rev-vdW-DF2 predicts that a sheet of Mn2P2As3Cl3 (P31m) (2 layers) (remark: doubtful) has a vacuum work function of 5.98 eV.